Calculated properties

According to r2SCAN+rVV10, rs-Al$_{0.67}$Sc$_{0.33}$N doped with 4.17 cation% Mg and 4.17 anion% O (cell and ions relaxed to zero stress, single Al$_{30}$Sc$_{16}$Mg$_2$N$_{46}$O$_2$ SQS cell) has a N effective coordination number of 5.8, an average length of bonds to N of 2.096 Å, an O effective coordination number of 5.3 and an average length of bonds to O of 2.116 Å.
According to r2SCAN+rVV10, B1-phase AlN with Mg occupying 12.5% and Zr occupying 12.5% of cation sites (cell and ions relaxed to zero stress, single Al$_{36}$Mg$_6$Zr$_6$N$_{48}$ SQS cell) has a N effective coordination number of 5.8 and an average length of bonds to N of 2.071 Å.
According to r2SCAN+rVV10, wurtzite-structure AlN containing 16.7 at.% calcium and 16.7 at.% titanium relative to total cations ((0001) film, ε$_{xx}$ = ε$_{yy}$ = -3%, single SQS cell (Al$_{32}$Ca$_8$Ti$_8$N$_{48}$)) has a N effective coordination number of 3.5 and an average length of bonds to N of 1.896 Å.
According to r2SCAN+rVV10, indium-doped Al$_{0.83}$Sc$_{0.17}$N, hexagonal BN-like polymorph with planarity enforced, 8.33% cation-site doping (cell and ions relaxed to zero stress, single Al$_{36}$Sc$_8$In$_4$N$_{48}$ SQS cell) has a N effective coordination number of 4.5 and an average length of bonds to N of 1.996 Å.
According to r2SCAN+rVV10, Al$_{0.67}$Sc$_{0.33}$N (wurtzite), Lu content 4.17% of cation sites (cell and ions relaxed to zero stress, single Al$_{30}$Sc$_{16}$Lu$_2$N$_{48}$ SQS cell) has a N effective coordination number of 3.8 and an average length of bonds to N of 1.956 Å.
At the r2SCAN+rVV10 level, germanium-doped wurtzite Al$_{0.75}$Sc$_{0.25}$N (18.8% of the cation sites) with 6.25% compensating cation vacancies (cell and ions relaxed to zero stress, single Al$_{24}$Sc$_{12}$Ge$_9$N$_{48}$ SQS cell) shows a N effective coordination number of 3.5 and an average length of bonds to N of 1.918 Å.
According to r2SCAN+rVV10, wurtzite Ga0.75Sc0.25N with La on 16.7% of the cation sites (stress-free, one quasi-random Ga28Sc12La8N48 cell) has a N effective coordination number of 3.5 and an average length of bonds to N of 2.021 Å.
At the r2SCAN+rVV10 level, layered hexagonal (held flat) GaN with Mg on 25% of the cation sites and Ti on 25% of the cation sites (stress-free, one quasi-random Ga24Mg12Ti12N48 cell) shows a N effective coordination number of 4.3 and an average length of bonds to N of 2.013 Å.
At the r2SCAN+rVV10 level, Zn-Ta co-doped h-BN-like GaN (8.33% Zn, 4.17% Ta of cation sites), constrained to be planar (cell and ions relaxed to zero stress, single Ga$_{42}$Zn$_4$Ta$_2$N$_{48}$ SQS cell) shows a N effective coordination number of 3.5 and an average length of bonds to N of 1.945 Å.
At the r2SCAN+rVV10 level, wurtzite-structure GaN containing 16.7 at.% magnesium and 16.7 at.% zirconium relative to total cations ((0001) film, ε$_{xx}$ = ε$_{yy}$ = +2%, single SQS cell (Ga$_{32}$Mg$_8$Zr$_8$N$_{48}$)) shows a N effective coordination number of 3.9 and an average length of bonds to N of 2.005 Å.
At the r2SCAN+rVV10 level, wurtzite GaN with Mg on 8.33% of the cation sites and Hf on 8.33% of the cation sites (stress-free, one quasi-random Ga40Mg4Hf4N48 cell) shows a N effective coordination number of 3.9 and an average length of bonds to N of 1.964 Å.
At the r2SCAN+rVV10 level, wurtzite GaN with Zn on 4.17% of the cation sites and Hf on 4.17% of the cation sites (stress-free, one quasi-random Ga44Zn2Hf2N48 cell) shows a N effective coordination number of 4.0 and an average length of bonds to N of 1.952 Å.
According to r2SCAN+rVV10, wurtzite-structure GaN containing 4.17 at.% lithium and 8.33 at.% silicon relative to total cations (cell and ions relaxed to zero stress, single Ga$_{42}$Si$_4$Li$_2$N$_{48}$ SQS cell) has a N effective coordination number of 3.9 and an average length of bonds to N of 1.920 Å.
According to r2SCAN+rVV10, rock salt Al0.75Sc0.25N with Si on 6.25% of the cation sites and compensating vacancies on 2.08% of the cation sites (stress-free, one quasi-random Al32Sc12Si3N48 cell) has a N effective coordination number of 5.6 and an average length of bonds to N of 2.059 Å.
At the r2SCAN+rVV10 level, wurtzite-structure AlN containing 8.33 at.% strontium and 8.33 at.% tin relative to total cations (cell and ions relaxed to zero stress, single Al$_{40}$Sr$_4$Sn$_4$N$_{48}$ SQS cell) shows a N effective coordination number of 3.7 and an average length of bonds to N of 1.919 Å.
At the r2SCAN+rVV10 level, Zn-Hf codoped zincblende GaN with 8.33% and 8.33% of the cations replaced, respectively (cell and ions relaxed to zero stress, single Ga$_{40}$Zn$_4$Hf$_4$N$_{48}$ SQS cell) shows a N effective coordination number of 4.0 and an average length of bonds to N of 1.961 Å.
At the r2SCAN+rVV10 level, gadolinium-doped zinc blende Ga$_{0.75}$Sc$_{0.25}$N, 4.17 at.% on the cation sublattice (cell and ions relaxed to zero stress, single Ga$_{34}$Sc$_{12}$Gd$_2$N$_{48}$ SQS cell) shows a N effective coordination number of 3.9 and an average length of bonds to N of 1.990 Å.
According to r2SCAN+rVV10, cubic rocksalt (B1) Ga$_{0.75}$Sc$_{0.25}$N with 16.7% lutetium substitution on the cation sublattice (cell and ions relaxed to zero stress, single Ga$_{28}$Sc$_{12}$Lu$_8$N$_{48}$ SQS cell) has a N effective coordination number of 5.7 and an average length of bonds to N of 2.177 Å.
According to r2SCAN+rVV10, yttrium-doped Al$_{0.75}$Sc$_{0.25}$N, hexagonal BN-like polymorph with planarity enforced, 16.7% cation-site doping (in-plane lattice fixed to that of wurtzite (0001) at -2% biaxial strain, one Al$_{28}$Sc$_{12}$Y$_8$N$_{48}$ special quasirandom structure) has a N effective coordination number of 3.2 and an average length of bonds to N of 1.906 Å.
According to r2SCAN+rVV10, Ca-Ti co-doped h-BN-like AlN (12.5% Ca, 12.5% Ti of cation sites), constrained to be planar (cell and ions relaxed to zero stress, single Al$_{36}$Ca$_6$Ti$_6$N$_{48}$ SQS cell) has a N effective coordination number of 4.3 and an average length of bonds to N of 1.977 Å.
According to r2SCAN+rVV10, Zn-Zr codoped zincblende GaN with 4.17% and 4.17% of the cations replaced, respectively (cell and ions relaxed to zero stress, single Ga$_{44}$Zn$_2$Zr$_2$N$_{48}$ SQS cell) has a N effective coordination number of 4.0 and an average length of bonds to N of 1.953 Å.
At the r2SCAN+rVV10 level, Mg-Ta codoped zincblende GaN with 25% and 12.5% of the cations replaced, respectively (cell and ions relaxed to zero stress, single Ga$_{30}$Mg$_{12}$Ta$_6$N$_{48}$ SQS cell) shows a N effective coordination number of 3.8 and an average length of bonds to N of 1.973 Å.
At the r2SCAN+rVV10 level, zinc blende Al0.67Sc0.33N with Ge on 18.8% of the cation sites and compensating vacancies on 6.25% of the cation sites (stress-free, one quasi-random Al20Sc16Ge9N48 cell) shows a N effective coordination number of 3.5 and an average length of bonds to N of 1.934 Å.
At the r2SCAN+rVV10 level, wurtzite Al0.83Sc0.17N with Y on 4.17% of the cation sites (stress-free, one quasi-random Al38Sc8Y2N48 cell) shows a N effective coordination number of 3.8 and an average length of bonds to N of 1.924 Å.
At the r2SCAN+rVV10 level, layered hexagonal (held flat) Al0.67Sc0.33N with Ca on 12.5% of the cation sites and compensating vacancies on 4.17% of the N sites (stress-free, one quasi-random Al26Sc16Ca6N46 cell) shows a N effective coordination number of 4.1 and an average length of bonds to N of 2.024 Å.
According to r2SCAN+rVV10, layered hexagonal Al$_{0.75}$Sc$_{0.25}$N, held flat, with Hf substituted on 12.5% of cation sites and 4.17% of cation sites left vacant for charge compensation (cell and ions relaxed to zero stress, single Al$_{28}$Sc$_{12}$Hf$_6$N$_{48}$ SQS cell) has a N effective coordination number of 4.2 and an average length of bonds to N of 2.012 Å.
According to r2SCAN+rVV10, cubic (zinc blende) Al$_{0.75}$Sc$_{0.25}$N with 4.17% cation substitution by Mg and 4.17% anion substitution by O (cell and ions relaxed to zero stress, single Al$_{34}$Sc$_{12}$Mg$_2$N$_{46}$O$_2$ SQS cell) has a N effective coordination number of 3.9, an average length of bonds to N of 1.935 Å, an O effective coordination number of 3.7 and an average length of bonds to O of 1.984 Å.
At the r2SCAN+rVV10 level, Mg-Sn codoped zincblende AlN with 12.5% and 12.5% of the cations replaced, respectively (cell and ions relaxed to zero stress, single Al$_{36}$Mg$_6$Sn$_6$N$_{48}$ SQS cell) shows a N effective coordination number of 3.9 and an average length of bonds to N of 1.926 Å.
At the r2SCAN+rVV10 level, Al$_{0.67}$Sc$_{0.33}$N (wurtzite), In content 4.17% of cation sites (cell and ions relaxed to zero stress, single Al$_{30}$Sc$_{16}$In$_2$N$_{48}$ SQS cell) shows a N effective coordination number of 3.8 and an average length of bonds to N of 1.954 Å.
At the r2SCAN+rVV10 level, wurtzite AlN with Mg on 8.33% of the cation sites and Zr on 8.33% of the cation sites ((0001) film at +2% biaxial strain, one quasi-random Al40Mg4Zr4N48 cell) shows a N effective coordination number of 3.9 and an average length of bonds to N of 1.933 Å.
According to r2SCAN+rVV10, Be-Hf co-doped h-BN-like AlN (4.17% Be, 4.17% Hf of cation sites), constrained to be planar (cell and ions relaxed to zero stress, single Al$_{44}$Be$_2$Hf$_2$N$_{48}$ SQS cell) has a N effective coordination number of 4.6 and an average length of bonds to N of 1.946 Å.
At the r2SCAN+rVV10 level, Mg-Nb co-doped h-BN-like GaN (33.3% Mg, 16.7% Nb of cation sites), constrained to be planar (cell and ions relaxed to zero stress, single Ga$_{24}$Mg$_{16}$Nb$_8$N$_{48}$ SQS cell) shows a N effective coordination number of 4.4 and an average length of bonds to N of 2.038 Å.